Simulation summary

PBEsol predicts that the (112̄0) surface of Pb₂STe (R3̄m) (film 6.5 angstroms in thickness) has a work function Φ of 4.40 eV.